DFT results

Q: What does HSE06 on r²SCAN geometries give for the 28 In atoms in In-Ga-Zn oxide (amorphous, 2:2:1 metal atomic ratio) (quenched sample no. 5, free of defects) (remark: such values missed their lab check, which had only other elements; a learned potential made the glass)?
A: The mean size of the quadrupole coupling C_Q of ¹¹⁵In (over all) is 201 MHz, the mean size of the quadrupole coupling C_Q of ¹¹⁵In (over the 16 bonded to 5 O) is 223 MHz and the mean size of the quadrupole coupling C_Q of ¹¹⁵In (over the 12 bonded to 6 O) is 172 MHz.